{"compound": "AlGaO₃", "space_group": "R-3", "system": "(0001) slab, 8.9 Å thin film", "method": "PBE0@PBE", "E_vac − E_CBM [eV]": 2.22}
{"compound": "HfO2", "space_group": "Pca21", "system": "(100) surface, 7.8 Å film", "method": "PBEsol", "E_vac − E_CBM [eV]": 3.17, "lab value": "HfO2 (phase not stated): electron affinity 2.7 eV"}
{"compound": "sodium plumbite (Na₂PbO₂)", "space_group": "P2₁2₁2₁", "system": "(010) slab, 10.1 Å thin film", "method": "r2SCAN", "E_vac − E_CBM [eV]": 1.61}
{"compound": "NaGaSe2", "space_group": "I4/mcm", "system": "(101) surface, 7.4 Å film", "method": "PBE", "E_vac − E_CBM [eV]": 3.49}